Calculated properties

According to PET-OMat-S (machine-learned potential), orthorhombic AlNiPdPt (Pmmm, orthorhombic) has a K_0 of 186 GPa. According to mBEEF, SrMgPF (P4/nmm) has a median energy of optical transitions of 5.479 eV.